Calculated properties

the gas-phase dissociative ionization e⁻ + MoSCl4 → MoSCl3⁺ + Cl + 2 e⁻ by B2GP-PLYP-D3(BJ)//ωB97X-D3(BJ) (remark: not checked against measurements) => thermochemical threshold at 0 K 10.32 eV
gas-phase dissociative electron attachment e⁻ + SiH2(OtBu) → SiH(OtBu) + H⁻ by ωB97M-V//ωB97X-D3(BJ) (remark: not checked against measurements) => thermochemical threshold at 0 K 1.43 eV
dissociative attachment of a free electron to GeH2Br2 (gas phase, products GeHBr2⁻ and H) by PBE0-D3(BJ)//ωB97X-D3(BJ) (remark: not checked against measurements) => thermochemical threshold at 0 K 0.15 eV
electron-impact fragmentation of BCl2(NH3) gas into the cation BCl(NH3)⁺ and the atomic anion Cl⁻ by ωB97M-V//ωB97X-D3(BJ) (remark: not checked against measurements) => thermochemical threshold at 0 K 7.29 eV
the gas-phase dissociative electron attachment e⁻ + WCl5(SMe2) → WCl4(SMe2) + Cl⁻ by B2GP-PLYP-D3(BJ)//ωB97X-D3(BJ) (remark: not checked against measurements) => thermochemical threshold at 0 K -0.75 eV
gas-phase dissociative ionization e⁻ + SiMe2(OH) → SiMe(OH) + CH3⁺ + 2 e⁻ by ωB97M-V//ωB97X-D3(BJ) (remark: not checked against measurements) => thermochemical threshold at 0 K 11.84 eV
gas-phase dissociative electron attachment e⁻ + SiH2(NEt2) → SiH(NEt2)⁻ + H by B2GP-PLYP-D3(BJ)//ωB97X-D3(BJ) (remark: not checked against measurements) => thermochemical threshold at 0 K 2.10 eV
dissociative electron attachment to gas-phase SOBr2 yielding Br⁻ and SOBr by r²SCAN-D4//ωB97X-D3(BJ) (remark: not checked against measurements) => thermochemical threshold at 0 K -1.60 eV
gas-phase ion-pair formation e⁻ + AlMe(OSiH3) → AlMe⁺ + SiH3O⁻ + e⁻ by B2GP-PLYP-D3(BJ)//ωB97X-D3(BJ) (remark: not checked against measurements) => thermochemical threshold at 0 K 8.84 eV
dissociative attachment of a free electron to NiHI (gas phase, products NiH⁻ and I) by CCSD(T)//ωB97X-D3(BJ) (remark: not checked against measurements; a ground state's spin is unsure) => thermochemical threshold at 0 K 1.71 eV
dissociative electron attachment to gas-phase MgI(NH2) yielding I⁻ and Mg(NH2) by B2GP-PLYP-D3(BJ)//ωB97X-D3(BJ) (remark: not checked against measurements) => thermochemical threshold at 0 K 0.58 eV
gas-phase ion-pair formation e⁻ + Fe(chd)(CO)2 → Fe(chd)(CO)⁻ + CO⁺ + e⁻, chd: 1,3-cyclohexadiene by PBE0-D3(BJ)//ωB97X-D3(BJ) (remark: not checked against measurements; the double hybrid and the other functionals disagree; a ground state's spin is unsure) => thermochemical threshold at 0 K 14.27 eV
the gas-phase ion-pair formation e⁻ + MoI → Mo⁺ + I⁻ + e⁻ by PBE0-D3(BJ)//ωB97X-D3(BJ) (remark: not checked against measurements) => thermochemical threshold at 0 K 6.82 eV
gas-phase dissociative ionization e⁻ + MoCp2(NH2)2 → MoCp2(NH2) + NH2⁺ + 2 e⁻ by PBE0-D3(BJ)//ωB97X-D3(BJ) (remark: not checked against measurements) => thermochemical threshold at 0 K 13.08 eV
dissociative electron attachment to gas-phase RuOCl3 yielding O⁻ and RuCl3 by PBE0-D3(BJ)//ωB97X-D3(BJ) (remark: not checked against measurements) => thermochemical threshold at 0 K 2.64 eV
the gas-phase ion-pair formation e⁻ + CoHCl → CoH⁺ + Cl⁻ + e⁻ by B2GP-PLYP-D3(BJ)//ωB97X-D3(BJ) (remark: not checked against measurements) => thermochemical threshold at 0 K 8.45 eV
electron-impact fragmentation of CH2Br2 gas into the cation CHBr2⁺ and the atomic anion H⁻ by CCSD(T)//ωB97X-D3(BJ) (remark: not checked against measurements) => thermochemical threshold at 0 K 11.48 eV
gas-phase dissociative ionization e⁻ + WF5(OtBu) → WF5⁺ + OtBu + 2 e⁻ by PBE0-D3(BJ)//ωB97X-D3(BJ) (remark: not checked against measurements) => thermochemical threshold at 0 K 13.03 eV
the gas-phase dissociative electron attachment e⁻ + Ti(NH2)(NMe2) → Ti(NMe2)⁻ + NH2 by B2GP-PLYP-D3(BJ)//ωB97X-D3(BJ) (remark: not checked against measurements; a structure keeps a stray imaginary mode) => thermochemical threshold at 0 K 3.42 eV
gas-phase dissociative electron attachment e⁻ + BMe2(NMe2) → BMe(NMe2) + CH3⁻ by r²SCAN-D4//ωB97X-D3(BJ) (remark: not checked against measurements) => thermochemical threshold at 0 K 4.10 eV
gas-phase dissociative ionization e⁻ + SiH2(iBu) → SiH(iBu)⁺ + H + 2 e⁻ by ωB97M-V//ωB97X-D3(BJ) (remark: not checked against measurements) => thermochemical threshold at 0 K 10.54 eV
the gas-phase ion-pair formation e⁻ + ICl → I⁺ + Cl⁻ + e⁻ by B2GP-PLYP-D3(BJ)//ωB97X-D3(BJ) (remark: not checked against measurements) => thermochemical threshold at 0 K 8.72 eV
gas-phase dissociative electron attachment e⁻ + MoCp(allyl) → Mo(allyl) + Cp⁻ by B2GP-PLYP-D3(BJ)//ωB97X-D3(BJ) (remark: not checked against measurements; a ground state's spin is unsure) => thermochemical threshold at 0 K 2.55 eV
gas-phase ion-pair formation e⁻ + MoCpMe2 → MoCpMe⁺ + CH3⁻ + e⁻ by PBE0-D3(BJ)//ωB97X-D3(BJ) (remark: not checked against measurements; a ground state's spin is unsure) => thermochemical threshold at 0 K 8.46 eV